First-principles data

Within RPBE on r2SCAN geometries, the recoil ejection of MoCl from the surface of initially bare Mo(100), then modified (added Cl: 7.6 per nm²) (kick along the outward normal to the group MoCl as a whole with ligands that it shared with its neighbours, which has 9 Mo-Mo, 1 Mo-Cl and 1 Cl-Mo bonds to the surface and whose Mo lies 2.03 Å below the highest atom, 0.79 nm² cell at 0 K) (remark: the same calculation in r2SCAN missed its lab check on differences between elements' cohesive energies) is found to have an E_removal (neutral MoCl to infinite separation, unrelaxed) of 6.80 eV.

The recoil ejection of Hf from the surface of hydroxylated monoclinic HfO2(001), with 7.6 bridging OH per nm², then modified (OH replaced by F: 0.9 per nm²) (kick along the outward normal to the Hf atom, which has 5 Hf-O and 1 Hf-F bonds to the surface and lies 1.75 Å below the highest atom, 1.06 nm² cell at 0 K) was studied in r2SCAN+rVV10 on r2SCAN geometries (remark: not checked against measurements), where its frozen-geometry removal energy E_rem of neutral Hf equals 25.38 eV.

The recoil ejection of F from the surface of F-modified Cl-Si(111) (originally one Cl on each top Si, 0.9 F/nm² in place of Cl) (kick along the outward normal to the F atom, which has 1 F-Si bond to the surface and lies 0.46 Å below the highest atom, 1.15 nm² cell at 0 K) was studied in PBEsol on r2SCAN geometries (remark: the same calculation in r2SCAN missed its lab check on differences between elements' cohesive energies), where its frozen-geometry removal energy E_rem of neutral F equals 6.09 eV.

Within RPBE on r2SCAN geometries, the recoil ejection of H from the surface of non-crystalline SiO2 with OH, rearranged, then with added HCl at an areal density of 0.7 nm⁻² (kick along the outward normal to the H atom and not to its ligands, which has 1 H-Cl bond to the surface or its ligands and lies 0.71 Å below the highest atom, 1.45 nm² cell at 0 K) (remark: not checked against measurements; a learned potential made the glass) is found to have a frozen-geometry removal energy E_rem of neutral H of 4.57 eV.